{"compound": "Nb3As", "space_group": "Pm-3n", "system": "+3.38% shear strain between [001] and [110]", "method": "PET-OMat-S (machine-learned potential)", "strain energy Es [meV per atom]": 3.152, "shear component of the stress tensor [GPa]": 1.754}
{"compound": "Rb4TiPtBr12", "space_group": "P-3m1", "system": "-1.6% biaxial strain in the (0001) plane", "method": "CHGNet 0.3.0+D3(BJ) (machine-learned potential)", "strain energy Es [meV per atom]": 1.517, "average in-plane stress (tensile positive) [GPa]": -0.550}
{"compound": "Li3Al2", "space_group": "R-3m", "system": "+1.2% biaxial strain in the (11-20) plane", "method": "MACE-MPA-0 (machine-learned potential)", "strain energy Es [meV per atom]": 1.460, "average in-plane stress (tensile positive) [GPa]": 1.192}
{"compound": "GaAlAs2", "space_group": "Cm", "system": "+1.6% uniaxial strain along [100], other dimensions held", "method": "MACE-MPA-0+D3(BJ) (machine-learned potential)", "strain energy Es [meV per atom]": 2.605, "uniaxial stress σ (positive in tension) [GPa]": 2.259}
{"compound": "ordered In0.8Al0.2As", "space_group": "I-4m2", "system": "-2.4% uniaxial strain along [100]", "method": "MACE-MPA-0 (machine-learned potential)", "strain energy Es [meV per atom]": 3.326, "uniaxial stress σ (positive in tension) [GPa]": -1.569}
{"compound": "GeSe", "system": "nanosheet, +0.8% uniaxial strain in its plane, at right angles to a shortest lattice vector", "method": "PET-OMAD-S (machine-learned potential)", "strain energy Es [meV per atom]": 0.380, "uniaxial stress (tension positive) [N/m]": 0.264}
{"compound": "SrCaC2O6", "space_group": "Pmc21", "system": "+0.75% biaxial strain in the (001) plane", "method": "DFT-PBE", "strain energy Es [meV per atom]": 0.345, "average in-plane stress (tensile positive) [GPa]": 0.762}
{"compound": "Si4C", "space_group": "Cm", "system": "+0.5% biaxial strain in the (0001) plane", "method": "GFN1-xTB (tight binding)", "strain energy Es [meV per atom]": 0.518, "average in-plane stress (tensile positive) [GPa]": 1.025}
{"compound": "ordered W0.5Mo0.5Te2", "system": "nanosheet, -2.4% biaxial strain in its plane", "method": "DFT-PBE", "strain energy Es [meV per atom]": 15.05, "mean normal membrane stress (tension positive) [N/m]": -2.718}
{"compound": "Ga4Al2P3Sb3", "space_group": "P-4m2", "system": "+1.2% uniaxial strain along [110]", "method": "DFT-PBE", "strain energy Es [meV per atom]": 0.732, "uniaxial stress σ (positive in tension) [GPa]": 0.841}
{"compound": "LaBrCl2", "space_group": "Pm", "system": "+3% uniaxial strain along [100]", "method": "SevenNet-0 (machine-learned potential)", "strain energy Es [meV per atom]": 2.072, "uniaxial stress σ (positive in tension) [GPa]": 0.740}
{"compound": "ordered AlP0.5As0.5", "space_group": "R3m", "system": "-0.75% uniaxial strain along [11-20]", "method": "GFN1-xTB (tight binding)", "strain energy Es [meV per atom]": 0.350, "uniaxial stress σ (positive in tension) [GPa]": -0.704}
{"compound": "ordered Zr0.5Ti0.5Se2", "space_group": "P2/m", "system": "-2.4% biaxial strain in the (100) plane", "method": "PBE+D3(BJ)", "strain energy Es [meV per atom]": 11.16, "average in-plane stress (tensile positive) [GPa]": -3.324}
{"compound": "Al8AsP3Sb4", "space_group": "R3m", "system": "+3% uniaxial strain along [11-20], other dimensions held", "method": "DFT-PBEsol", "strain energy Es [meV per atom]": 7.583, "uniaxial stress σ (positive in tension) [GPa]": 3.209}
{"compound": "vacancy-ordered double perovskite Cs2SnCl6", "system": "+0.75% biaxial strain in the (001) plane", "method": "DFT (r2SCAN)", "strain energy Es [meV per atom]": 0.039, "average in-plane stress (tensile positive) [GPa]": 0.137}
{"compound": "ordered W0.5Mo0.5Se2", "system": "nanosheet, +2.25% uniaxial strain in its plane, at right angles to a shortest lattice vector, other dimensions held", "method": "DFT-PBE", "strain energy Es [meV per atom]": 5.170, "uniaxial stress (tension positive) [N/m]": 2.384}